Relaxed structures from a DFT study of the As vacancy at the As core of the Frank partial of vacancy type in GaAs (F-43m)

They can include metastable forms and reference structures, such as a clean host or a free molecule. Learned potentials proposed many of the starting structures, and made any amorphous part.

The defect in the dipole's cell (As307Ga308, charge +1), relaxed in r2SCAN:
615
Lattice="21.3215 -21.2769 -1.8854 20.0624 21.2769 1.9412 0 0 16.0337" pbc="T T T"
As 23.997 -11.881 0.045
Ga 26.329 -11.066 0
As 26.308 -8.603 0.024
Ga 28.552 -7.63 -0.005
As 33.067 -7.418 0.021
Ga 7.859 -6.667 0.045
As 28.52 -5.219 0.016
Ga 24.016 -4.553 0.037
As 7.894 -4.201 0.037
Ga 30.554 -3.878 0.029
Ga 10.26 -3.68 -0.033
As 35.28 -3.712 0.047
Ga 3.348 -2.975 0.034
As 24.097 -2.117 0.037
Ga 29.537 -1.699 0.033
Ga 26.362 -1.233 0.017
As 3.482 -0.494 0.049
As 37.709 -0.343 0.049
As 19.107 -18.337 0.093
Ga 21.494 -17.578 0.097
As 21.59 -15.116 0.076
Ga 23.948 -14.344 0.063
Ga 16.953 -14.098 0.078
As 17.011 -11.632 0.071
Ga 19.359 -10.948 0.065
Ga 12.435 -10.414 0.079
As 19.387 -8.496 0.062
As 12.449 -7.959 0.09
Ga 21.712 -7.759 0.05
Ga 14.816 -7.395 0.061
Ga 35.275 -6.23 0.052
As 21.712 -5.311 0.051
As 14.844 -4.958 0.062
Ga 17.192 -4.333 0.067
Ga 37.641 -2.836 0.055
As 17.24 -1.91 0.086
Ga 19.558 -1.175 0.065
Ga 12.607 -0.716 0.084
Ga 10.893 3.431 0.353
As 12.635 1.645 0.885
Ga 9.598 7.448 1.276
As 9.621 9.958 1.795
Ga 29.746 -10.687 1.945
As 7.423 6.122 1.89
Ga 11.679 11.376 1.918
Ga 27.518 -14.318 1.996
As 27.517 -11.817 2.012
As 29.793 -8.206 2
Ga 25.168 -7.783 2.032
Ga 31.892 -6.772 2.032
As 25.159 -5.329 2.038
Ga 27.418 -4.401 2.021
As 31.889 -4.263 2.034
As 4.489 -3.861 2.038
Ga 34.053 -2.92 2.045
As 27.721 -1.966 2.028
Ga 22.99 -1.256 2.047
As 34.062 -0.297 2.04
Ga 4.789 0.291 2.029
Ga 31.867 0.994 2.029
As 22.976 1.173 2.044
Ga 25.288 1.945 2.032
As 4.965 2.789 2.011
As 32.154 3.476 2.021
Ga 7.366 3.567 2.021
Ga 34.54 4.034 2.024
As 25.29 4.353 2.02
As 18.5 4.535 2.025
Ga 27.638 4.919 2.018
Ga 20.803 5.305 2.015
As 34.657 6.52 2.013
As 27.722 7.352 2.004
As 14.113 7.664 1.955
As 20.839 7.743 1.988
Ga 30.103 7.854 2.007
Ga 23.159 8.474 1.993
Ga 16.38 8.619 1.969
As 30.128 10.311 1.999
As 23.188 10.915 1.981
As 16.334 11.059 1.952
Ga 25.529 11.589 1.988
Ga 18.641 11.882 1.967
As 25.557 14.034 1.979
As 18.647 14.336 1.954
Ga 20.985 15.105 1.967
As 21.041 17.563 1.959
As 22.684 -18.408 2.103
Ga 17.94 -17.485 2.096
As 25.154 -15.156 2.053
As 18.07 -15.006 2.084
Ga 20.433 -14.275 2.081
As 20.497 -11.811 2.068
As 13.555 -11.339 2.073
Ga 22.839 -11.051 2.052
Ga 15.908 -10.716 2.077
As 22.854 -8.592 2.052
As 15.927 -8.262 2.078
As 8.959 -7.582 2.057
Ga 18.277 -7.623 2.07
Ga 11.309 -6.983 2.066
As 18.295 -5.183 2.074
As 11.316 -4.497 2.073
Ga 20.613 -4.458 2.061
Ga 13.72 -4.123 2.066
Ga 6.872 -3.217 2.053
As 20.679 -2.018 2.063
As 13.69 -1.712 2.075
Ga 16.075 -1.074 2.069
As 7.13 -0.719 2.061
Ga 38.947 0.461 2.053
As 16.227 1.326 2.08
Ga 18.508 2.105 2.051
Ga 13.936 5.257 2.113
As 11.517 4.785 2.493
As 12.688 1.561 3.38
As 10.755 6.973 3.434
Ga 12.83 8.307 3.886
As 12.9 10.737 3.909
Ga 15.14 11.796 3.949
As 15.151 14.269 3.938
As 17.501 17.607 3.947
Ga 26.316 -11.063 4.028
As 26.306 -8.602 4.036
As 12.452 -7.942 4.048
Ga 28.544 -7.619 4.003
As 33.078 -7.454 4.031
As 28.517 -5.213 4.024
Ga 30.554 -3.878 4.035
As 35.279 -3.724 4.045
Ga 3.345 -2.971 4.033
Ga 29.533 -1.701 4.012
Ga 26.365 -1.244 4.047
As 3.488 -0.488 4.01
Ga 1.155 0.396 4
As 30.527 0.496 4.037
Ga 35.356 0.523 4.036
As 26.388 1.14 4.046
Ga 21.841 2.018 4.045
Ga 15.027 2.149 4.011
As 35.618 3.053 4.032
Ga 3.754 3.647 3.996
As 28.728 4.113 4.043
As 21.891 4.452 4.029
Ga 31.118 4.475 4.037
Ga 24.205 5.186 4.038
Ga 17.415 5.361 4.038
As 31.213 6.933 4.018
Ga 33.579 7.477 4.022
As 24.266 7.616 4
As 17.444 7.792 3.993
Ga 26.609 8.266 3.987
Ga 19.745 8.595 3.997
As 26.644 10.699 3.987
As 19.759 11.039 3.978
Ga 29.019 11.235 4.001
Ga 22.085 11.792 3.985
As 22.119 14.246 3.974
Ga 24.471 14.948 3.986
Ga 17.471 15.141 3.954
Ga 19.87 18.401 3.959
As 19.963 20.877 3.952
As 19.113 -18.337 4.103
Ga 21.502 -17.58 4.109
As 21.604 -15.118 4.083
Ga 23.968 -14.349 4.068
Ga 16.955 -14.103 4.088
As 23.993 -11.885 4.057
As 17.016 -11.636 4.079
Ga 19.366 -10.95 4.077
Ga 12.442 -10.399 4.061
As 19.391 -8.497 4.074
Ga 21.719 -7.762 4.063
Ga 14.813 -7.363 4.086
Ga 7.861 -6.658 4.066
Ga 35.275 -6.247 4.052
As 21.717 -5.314 4.063
As 14.83 -4.917 4.098
Ga 24.024 -4.559 4.05
Ga 17.183 -4.316 4.075
As 7.897 -4.187 4.075
Ga 37.637 -2.841 4.062
As 24.098 -2.122 4.053
As 17.225 -1.891 4.066
Ga 19.546 -1.161 4.053
Ga 12.67 -0.769 4.113
As 37.707 -0.346 4.055
As 19.532 1.272 4.088
As 8.53 2.599 4.055
As 15.141 4.54 4.074
Ga 10.26 -3.654 4.178
Ga 8.232 0.094 4.154
Ga 10.971 3.177 4.253
As 10.334 -1.228 4.815
Ga 28.604 1.822 4.798
Ga 9.568 7.334 5.705
As 9.618 9.876 5.812
As 7.367 6.135 5.89
As 13.958 7.536 5.905
Ga 11.693 11.327 5.915
As 27.516 -11.821 6.034
Ga 29.738 -10.681 5.956
As 29.793 -8.202 5.995
Ga 31.894 -6.771 6.027
Ga 27.431 -4.42 6.046
As 31.891 -4.258 6.038
As 4.464 -3.859 6.045
Ga 34.069 -2.936 6.049
As 27.742 -1.981 6.045
As 34.124 -0.327 6.047
Ga 4.657 0.331 6.034
Ga 31.926 0.872 6.038
As 22.924 1.166 6.048
Ga 25.208 1.906 6.036
As 4.948 2.812 6.004
As 32.151 3.411 6.029
Ga 7.362 3.596 6.028
Ga 34.527 4.023 6.035
As 25.323 4.336 6.027
Ga 27.658 5.054 6.024
Ga 20.792 5.294 6.038
As 34.657 6.511 6.029
As 27.708 7.451 6.012
As 20.851 7.735 6
Ga 30.106 7.876 6.015
Ga 16.223 8.531 5.968
Ga 23.167 8.477 6.003
As 30.137 10.328 6.008
As 23.193 10.917 5.99
As 16.283 10.992 5.955
Ga 25.538 11.574 5.998
Ga 18.595 11.85 5.972
As 25.564 14.026 5.993
As 18.626 14.311 5.961
Ga 20.969 15.094 5.972
As 21.037 17.555 5.964
As 22.697 -18.405 6.118
Ga 17.944 -17.482 6.104
As 25.16 -15.155 6.078
As 18.082 -15.003 6.093
Ga 20.451 -14.275 6.093
Ga 27.518 -14.324 6.052
As 20.506 -11.812 6.081
As 13.545 -11.317 6.078
Ga 22.85 -11.055 6.073
Ga 15.906 -10.723 6.08
As 22.862 -8.595 6.066
As 15.927 -8.273 6.079
Ga 25.178 -7.79 6.054
As 8.978 -7.585 6.065
Ga 18.273 -7.62 6.076
Ga 11.361 -7.097 6.078
As 25.166 -5.335 6.053
As 18.285 -5.18 6.079
As 11.405 -4.665 6.085
Ga 20.603 -4.457 6.064
Ga 13.729 -3.981 6.1
Ga 6.829 -3.179 6.069
As 20.645 -2.019 6.067
As 13.824 -1.519 6.142
Ga 22.963 -1.263 6.052
Ga 16.179 -1.012 6.086
As 6.913 -0.647 6.091
Ga 38.958 0.46 6.06
As 16.01 1.393 6.135
Ga 18.356 2.123 6.078
As 18.484 4.548 6.066
Ga 13.873 5.09 6.077
As 12.104 3.415 6.377
As 10.369 -1.184 7.346
Ga 28.604 1.823 7.272
As 10.71 6.855 7.779
Ga 12.819 8.214 7.918
As 12.882 10.677 7.921
Ga 15.111 11.776 7.948
As 15.143 14.258 7.945
Ga 28.582 -7.665 8.044
As 33.072 -7.433 8.037
As 28.538 -5.245 8.046
Ga 30.559 -3.884 8.047
Ga 10.273 -3.62 7.986
Ga 3.351 -2.96 8.049
Ga 29.538 -1.706 8.049
Ga 26.359 -1.238 8.031
Ga 8.321 0.203 7.967
Ga 1.16 0.4 8.038
As 30.525 0.495 8.036
As 26.387 1.145 8.028
As 8.58 2.812 8.049
As 35.623 3.051 8.039
Ga 3.774 3.648 8.012
As 28.728 4.118 8.01
As 21.893 4.452 8.046
Ga 31.119 4.477 8.017
Ga 24.206 5.186 8.016
As 31.213 6.935 8.017
Ga 33.575 7.493 8.024
As 24.264 7.615 8.013
As 17.422 7.795 7.973
Ga 26.607 8.264 8.033
Ga 19.725 8.59 7.986
As 26.644 10.697 8.012
As 19.75 11.036 7.976
Ga 29.017 11.236 8.012
Ga 22.077 11.79 7.988
As 22.112 14.244 7.979
Ga 24.462 14.949 7.988
Ga 17.464 15.137 7.96
As 17.503 17.607 7.954
Ga 19.876 18.405 7.966
As 19.991 20.882 7.96
As 19.116 -18.334 8.11
Ga 21.507 -17.574 8.117
As 21.622 -15.113 8.101
Ga 23.996 -14.347 8.102
Ga 16.957 -14.097 8.093
As 24.015 -11.884 8.08
As 17.015 -11.63 8.086
Ga 26.348 -11.07 8.071
Ga 19.365 -10.947 8.082
Ga 12.436 -10.408 8.094
As 26.324 -8.609 8.058
As 19.389 -8.494 8.078
As 12.45 -7.95 8.105
Ga 21.715 -7.759 8.067
Ga 14.813 -7.373 8.076
Ga 7.868 -6.65 8.061
Ga 35.273 -6.241 8.059
As 21.712 -5.311 8.066
As 14.835 -4.932 8.079
Ga 24.017 -4.556 8.053
Ga 17.183 -4.309 8.085
As 7.913 -4.179 8.051
As 35.28 -3.719 8.061
Ga 37.639 -2.839 8.069
As 24.093 -2.118 8.052
As 17.219 -1.884 8.11
Ga 19.541 -1.163 8.084
Ga 12.667 -0.55 8.135
As 3.495 -0.476 8.064
As 37.71 -0.345 8.066
Ga 35.359 0.522 8.06
As 19.536 1.271 8.054
Ga 21.842 2.018 8.053
Ga 10.709 4.355 8.149
As 15.086 4.549 8.125
Ga 17.365 5.367 8.078
Ga 14.901 2.149 8.25
As 12.539 1.787 8.948
Ga 9.53 7.557 9.794
As 14.069 7.689 9.936
As 9.567 10.019 9.887
Ga 11.694 11.36 9.911
Ga 27.42 -4.401 10.034
As 4.504 -3.843 10.049
As 27.722 -1.966 10.037
As 7.17 -0.664 10.044
Ga 4.811 0.311 10.042
Ga 31.869 0.994 10.043
Ga 25.285 1.946 10.043
As 4.976 2.81 10.033
As 32.155 3.476 10.035
Ga 7.376 3.608 10.04
Ga 34.541 4.035 10.039
As 25.289 4.354 10.036
Ga 27.638 4.92 10.034
As 7.402 6.17 9.951
As 34.66 6.52 10.028
As 27.723 7.353 10.02
As 20.829 7.746 10.004
Ga 30.104 7.856 10.024
Ga 23.151 8.477 10.01
Ga 16.313 8.612 9.969
As 30.131 10.313 10.016
As 23.191 10.919 9.994
As 16.312 11.049 9.957
Ga 25.532 11.596 10.003
Ga 18.619 11.879 9.974
As 25.566 14.044 9.994
As 18.641 14.332 9.968
Ga 20.981 15.107 9.981
As 21.044 17.566 9.975
As 22.698 -18.403 10.126
Ga 17.942 -17.484 10.111
As 25.203 -15.155 10.115
As 18.074 -15.005 10.097
Ga 20.439 -14.275 10.095
Ga 27.588 -14.319 10.103
As 20.499 -11.812 10.085
As 27.557 -11.821 10.09
As 13.555 -11.338 10.086
Ga 22.842 -11.051 10.077
Ga 15.907 -10.712 10.088
Ga 29.819 -10.734 10.121
As 22.856 -8.592 10.069
As 15.926 -8.258 10.087
As 29.814 -8.235 10.069
Ga 25.171 -7.784 10.057
As 8.962 -7.579 10.07
Ga 18.275 -7.618 10.082
Ga 11.31 -6.972 10.079
Ga 31.897 -6.777 10.052
As 25.16 -5.329 10.054
As 18.291 -5.177 10.084
As 11.321 -4.486 10.084
Ga 20.609 -4.454 10.073
As 31.894 -4.266 10.05
Ga 13.722 -4.09 10.09
Ga 6.89 -3.178 10.052
Ga 34.054 -2.921 10.058
As 20.673 -2.014 10.075
As 13.677 -1.684 10.107
Ga 22.984 -1.254 10.06
Ga 16.058 -1.048 10.109
As 34.063 -0.297 10.055
Ga 38.952 0.465 10.067
As 22.973 1.175 10.055
As 16.215 1.351 10.123
Ga 18.492 2.112 10.081
As 18.484 4.543 10.079
Ga 13.949 5.3 10.14
Ga 20.789 5.307 10.051
As 11.533 4.843 10.529
As 12.694 1.559 11.53
As 10.764 6.885 11.772
Ga 12.771 8.335 11.854
As 12.9 10.762 11.926
Ga 28.533 -7.598 12.027
As 28.509 -5.198 12.043
Ga 30.554 -3.876 12.048
Ga 3.352 -2.968 12.043
Ga 29.536 -1.697 12.028
As 3.495 -0.486 12.015
Ga 1.164 0.402 12.013
As 35.62 3.054 12.047
Ga 3.775 3.647 12.028
As 31.214 6.933 12.033
Ga 33.58 7.478 12.035
As 24.266 7.617 12.013
As 17.421 7.8 11.992
Ga 26.609 8.268 12.001
Ga 19.73 8.596 12.01
As 26.645 10.701 12.001
As 19.757 11.043 11.983
Ga 29.02 11.238 12.015
Ga 15.137 11.808 11.952
Ga 22.085 11.797 11.995
As 15.154 14.279 11.951
As 22.125 14.253 11.986
Ga 24.478 14.961 11.998
Ga 17.474 15.147 11.968
As 17.505 17.613 11.962
Ga 19.873 18.407 11.974
As 19.969 20.883 11.968
As 19.112 -18.336 12.119
Ga 21.501 -17.581 12.125
As 21.597 -15.119 12.101
Ga 23.958 -14.35 12.089
Ga 16.951 -14.103 12.099
As 23.993 -11.885 12.082
As 17.011 -11.636 12.09
Ga 26.321 -11.069 12.076
Ga 19.36 -10.949 12.088
Ga 12.442 -10.401 12.075
As 26.304 -8.603 12.061
As 19.387 -8.497 12.084
As 12.452 -7.947 12.058
Ga 21.713 -7.76 12.074
Ga 14.814 -7.371 12.099
As 33.085 -7.431 12.054
Ga 7.858 -6.66 12.074
Ga 35.281 -6.229 12.062
As 21.715 -5.312 12.074
As 14.834 -4.928 12.107
Ga 24.02 -4.554 12.061
Ga 17.185 -4.321 12.092
As 7.893 -4.191 12.076
As 35.283 -3.711 12.061
Ga 37.642 -2.832 12.075
As 24.099 -2.118 12.063
As 17.228 -1.897 12.084
Ga 19.547 -1.164 12.073
Ga 26.365 -1.238 12.056
As 37.709 -0.34 12.069
As 30.529 0.499 12.052
Ga 35.357 0.525 12.05
As 26.39 1.144 12.056
As 19.543 1.269 12.102
Ga 21.849 2.017 12.062
Ga 15.009 2.161 12.062
As 8.547 2.597 12.076
As 28.73 4.114 12.057
As 21.896 4.452 12.05
Ga 31.12 4.476 12.052
Ga 24.209 5.187 12.056
Ga 17.356 5.366 12.085
Ga 10.258 -3.672 12.189
Ga 12.664 -0.765 12.169
Ga 8.24 0.095 12.169
As 15.057 4.559 12.157
Ga 10.983 3.233 12.288
As 10.325 -1.254 12.836
Ga 28.605 1.824 12.813
Ga 29.801 -10.666 13.919
As 13.979 7.652 13.899
As 9.786 9.714 13.929
Ga 11.661 11.354 13.913
As 27.557 -11.845 14.045
As 29.783 -8.189 14.007
Ga 31.881 -6.762 14.042
As 4.957 2.779 14.038
As 32.151 3.413 14.045
As 25.331 4.336 14.041
Ga 27.664 5.056 14.039
As 7.45 6.042 14.016
As 34.655 6.511 14.042
As 27.708 7.452 14.026
As 20.85 7.737 14.009
Ga 30.107 7.876 14.03
Ga 23.168 8.477 14.016
Ga 16.284 8.597 13.986
As 30.136 10.328 14.023
As 23.19 10.917 14.003
As 16.312 11.046 13.965
Ga 25.536 11.573 14.011
Ga 18.625 11.874 13.982
As 25.561 14.025 14.006
As 18.641 14.331 13.975
Ga 20.982 15.104 13.985
As 21.045 17.563 13.978
As 22.689 -18.412 14.136
Ga 17.938 -17.484 14.119
As 25.129 -15.168 14.097
As 18.068 -15.004 14.107
Ga 27.487 -14.377 14.068
Ga 20.432 -14.275 14.102
As 20.492 -11.811 14.093
As 13.543 -11.319 14.094
Ga 22.832 -11.05 14.082
Ga 15.905 -10.729 14.096
As 22.851 -8.59 14.078
As 15.927 -8.281 14.093
Ga 25.164 -7.777 14.062
As 8.972 -7.591 14.078
Ga 18.273 -7.628 14.09
Ga 11.359 -7.117 14.091
As 25.158 -5.324 14.066
As 18.29 -5.19 14.091
As 11.405 -4.69 14.094
Ga 20.607 -4.463 14.08
Ga 27.416 -4.394 14.054
As 31.888 -4.249 14.056
Ga 13.736 -4.026 14.116
As 4.455 -3.873 14.058
Ga 6.819 -3.212 14.073
Ga 34.069 -2.931 14.067
As 20.655 -2.026 14.08
As 27.741 -1.962 14.056
Ga 22.971 -1.265 14.068
Ga 16.187 -1.038 14.111
As 6.89 -0.693 14.078
As 34.125 -0.324 14.064
Ga 4.643 0.307 14.054
Ga 38.959 0.461 14.076
Ga 31.927 0.874 14.054
As 22.933 1.163 14.063
As 16.047 1.37 14.136
Ga 25.216 1.906 14.052
Ga 18.387 2.117 14.095
Ga 7.379 3.535 14.064
Ga 34.526 4.024 14.05
As 18.481 4.544 14.078
Ga 13.798 5.246 14.146
Ga 20.793 5.296 14.054
As 13.834 -1.572 14.155
As 11.386 4.646 14.336
Ga 9.816 6.8 14.663
Ga 28.605 1.826 15.287
As 10.313 -1.253 15.359
As 12.962 10.936 15.942
Ga 8.231 0.073 16.005
As 26.39 1.148 16.048
Ga 3.764 3.634 16.028
As 28.729 4.12 16.027
Ga 31.12 4.477 16.035
Ga 24.216 5.185 16.029
As 31.212 6.934 16.034
Ga 33.574 7.492 16.04
As 24.265 7.614 16.026
As 17.439 7.796 15.987
Ga 26.608 8.263 16.048
Ga 13.347 8.614 15.954
Ga 19.746 8.591 16.003
As 26.64 10.694 16.028
As 19.754 11.037 15.993
Ga 29.013 11.232 16.027
Ga 22.081 11.788 16.005
Ga 15.225 11.896 15.974
As 22.109 14.24 15.996
As 15.18 14.342 15.965
Ga 24.458 14.939 16.004
Ga 17.501 15.177 15.978
As 17.519 17.635 15.971
Ga 19.889 18.417 15.981
As 19.996 20.89 15.973
Ga 1.153 0.395 16.056
As 30.526 0.5 16.053
Ga 35.357 0.523 16.078
As 19.556 1.259 16.068
Ga 21.859 2.013 16.07
As 8.531 2.586 16.1
As 35.618 3.051 16.056
As 21.905 4.448 16.051
As 15.039 4.553 16.111
Ga 17.353 5.365 16.072
Ga 14.992 2.16 16.216
